An O atom (bonded to 1 In, 1 Ga and 2 Zn; 3.21 Å from the defect) at interstitial H (charge -1; as H on metal; nearest metals Ga at 1.5 Å, Zn at 2.5 Å, In at 2.6 Å, Zn at 2.9 Å and In at 3.3 Å) in amorphous InGaZnO4 generated with a cooling rate of 270 K/ps was studied in LAK on r2SCAN geometries (remark: such values missed their lab check; a learned potential made the glass; usually not the lowest form at this charge; the sign means little, as η is near 1), where its oxygen-17 quadrupolar coupling C_Q equals -3.07 MHz.
Within HSE06 on r2SCAN geometries, an O atom (neighbours Ga at 1.84 Å (which has 4 O), Zn at 2.01 Å (4 O), In at 2.10 Å (5 O); 2.46 Å from the defect) at an O vacancy (charge +2; the missing O was bonded to 2 In and 1 Zn; nearest metals In at 2.2 Å, Zn at 2.4 Å, In at 2.4 Å, In at 3.1 Å and Zn at 3.2 Å) in a-InGaZnO (In:Ga:Zn = 2:1:1) (remark: such values missed their lab check; a learned potential made the glass) is found to have an oxygen-17 quadrupolar coupling C_Q of 4.19 MHz and an EFG asymmetry parameter η of 0.78.
Within r2SCAN meta-GGA, an O atom (of a hydroxyl; neighbours In at 2.12 Å (which has 6 O), In at 2.25 Å (4 O), In at 2.43 Å (6 O); H at 0.969 Å; 0.97 Å from the defect) at interstitial H (charge -1; as a hydroxyl; nearest metals Ga at 2.7 Å, In at 2.7 Å, In at 2.8 Å, In at 2.9 Å and In at 3.1 Å) in a-InGaZnO (In:Ga:Zn = 2:2:1) (remark: such values missed their lab check; a learned potential made the glass; metals trap two of the electrons, and in HSE06 such forms are almost never as stable as charge +1) is found to have an oxygen-17 quadrupolar coupling C_Q of -6.16 MHz and an EFG asymmetry parameter η of 0.32.
An O atom (bonded to 3 Ga; 3.94 Å from the defect) at an O vacancy holding two H (charge +2; as one H on metal and a hydroxyl; the missing O was bonded to 3 Ga; nearest metals Ga at 1.8 Å, Ga at 1.9 Å, Ga at 2.4 Å, Ga at 3.1 Å and Ga at 3.5 Å) in Ga2O3 in the amorphous phase was studied in HSE06 on r2SCAN geometries (remark: such values missed their lab check; a learned potential made the glass), where its oxygen-17 quadrupolar coupling C_Q equals 6.17 MHz.
Within HSE06 on r2SCAN geometries, an O atom (bonded to 1 In, 1 Ga and 1 Zn at 1.81 to 2.10 Å) in amorphous In-Ga-Zn oxide (In:Ga:Zn = 4:2:3) (defect-free, quenched sample 1) (remark: such values missed their lab check; a learned potential made the glass) is found to have an oxygen-17 quadrupolar coupling C_Q of 6.87 MHz.
An O atom (bonded to 3 In; to 3 In and 1 Ga without the defect; 2.72 Å from the defect) at an O vacancy holding one H (charge -1; as H on metal; the missing O was bonded to 2 In and 2 Ga; nearest metals Ga at 1.8 Å, Ga at 2.2 Å, In at 2.3 Å, In at 2.3 Å and Ga at 3.4 Å) in amorphous In-Ga-Zn oxide (In:Ga:Zn = 4:1:1) was studied in r2SCAN meta-GGA (remark: such values missed their lab check; a learned potential made the glass; the structure isn't a minimum in HSE06; it may ionize in a larger cell; metals trap two of the electrons, and in HSE06 such forms are almost never as stable as charge +1; the sign means little, as η is near 1), where its oxygen-17 quadrupolar coupling C_Q equals 2.95 MHz and its EFG asymmetry parameter η equals 0.93.
An O atom (bonded to 2 In and 1 Ga at 1.80 to 2.24 Å) in a-InGaZnO (In:Ga:Zn = 3:1:2) (non-defective cell, melt-quench realization 3) was studied in r2SCAN meta-GGA (remark: such values missed their lab check; a learned potential made the glass), where its oxygen-17 quadrupolar coupling C_Q equals 4.94 MHz and its EFG asymmetry parameter η equals 0.56.
Within LAK on r2SCAN geometries, an O atom (bonded to 3 In and 1 Ga at 2.00 to 2.23 Å) in amorphous InGaO_x (In/Ga = 1/2) (non-defective cell, melt-quench realization 2) (remark: such values missed their lab check; a learned potential made the glass) is found to have an oxygen-17 quadrupolar coupling C_Q of 1.61 MHz.